* Ti8N7 [P-3m1, No. 164]: isotropic Eliashberg theory in r2SCAN Tc (isotropic Migdal–Eliashberg) 4.3 K
* rock-salt titanium(III) nitride [Fm-3m, No. 225]: isotropic Eliashberg theory in PBEsol Tc (isotropic Migdal–Eliashberg) 8.6 K [experiment: superconducting temperature 5.6 K (rock-salt (B1))]
* Nb6PbTe [P4/nmm, No. 129]: isotropic Eliashberg theory in r2SCAN Tc (isotropic Migdal–Eliashberg) 3.7 K
* YHfN2 [Pmmn, No. 59], spin-orbit: if heavy: Eliashberg theory (on r2SCAN's linear response, with PBEsol's spin-orbit correction) Tc (isotropic Migdal–Eliashberg) 2.8 K, Tc (anisotropic Eliashberg, r2SCAN, any SOC correction included) 3.1 K, electron-phonon mass enhancement parameter λ 0.53, logarithmic average phonon frequency ω_log in r2SCAN, including any spin-orbit correction 29.8 meV, electronic heat capacity coefficient calculated with r2SCAN, after any correction for spin-orbit interaction 3.09 mJ/(mol K²), London magnetic penetration depth of the defect-free crystal (r2SCAN plus any SOC correction) 40 nm
* Zr6NbN8 [Cm]: isotropic Eliashberg theory in r2SCAN Tc (isotropic Migdal–Eliashberg) 4.3 K
* Zn3GaAl3 [R-3, No. 148], spin-orbit: if heavy: isotropic Eliashberg theory in r2SCAN Tc (isotropic Migdal–Eliashberg) 2.1 K
* Li3PtGe2 [P-3m1], spin-orbit: if heavy: Eliashberg theory (on r2SCAN's linear response, with PBEsol's spin-orbit correction) Tc (isotropic Migdal–Eliashberg) 0.4 K, Tc (anisotropic Eliashberg, r2SCAN, any SOC correction included) 0.4 K, electron-phonon mass enhancement parameter λ 0.42, logarithmic average phonon frequency ω_log in r2SCAN, including any spin-orbit correction 14.2 meV, electronic heat capacity coefficient calculated with r2SCAN, after any correction for spin-orbit interaction 3.74 mJ/(mol K²), London magnetic penetration depth of the defect-free crystal (r2SCAN plus any SOC correction) 47 nm
* CaPd5 [P6/mmm, No. 191]: isotropic Eliashberg theory in r2SCAN Tc (isotropic Migdal–Eliashberg) 0.3 K
* CaAl3 [R-3m, No. 166]: isotropic Eliashberg theory in PBEsol Tc (isotropic Migdal–Eliashberg) 1.0 K
* CuBe [P213, No. 198], spin-orbit: if heavy: isotropic Eliashberg theory in r2SCAN Tc (isotropic Migdal–Eliashberg) 5.7 K
* LuW2C3 [P63/mmc, No. 194]: isotropic Eliashberg theory in r2SCAN Tc (isotropic Migdal–Eliashberg) 5.6 K
* Sc2Rh6B [Fm-3m, No. 225]: isotropic Eliashberg theory in r2SCAN Tc (isotropic Migdal–Eliashberg) 0.0 K